Calculated properties

1. trigonal InGa₂N₂Sb (P3m1, No. 156): PBE+D3 formation energy -0.24 eV per atom
2. rhombohedral Al₂AsSb (R3m, No. 160): DFT-PBE (remark: doubtful: it includes the strain energy of another functional's geometry) formation energy -0.29 eV per atom